Simulation summary

bare monoclinic HfO2(001), surface Hf atom (bonded to 5 O, and to 2 O of the adsorbate; 0.9 Å below the adsorbate-free surface's top heavy atom; one of 2 alike) beside reacted O3 (split into O2 (on Hf) and O (on Hf and O)), coverage 0.95 per nm² | HSE06 ΔSCF on r²SCAN+rVV10 geometries (remark: its lab check passed, but had no case like this; the surface is metastable, as it has a lower form; its calibration, in a metal, may not carry over; other products may be lower; less sure for a transition metal in a compound) | Hf 4f7/2 core-level binding energy (CLBE, from the surface's pre-adsorption vacuum level, aligned to one measured peak): 22.17 eV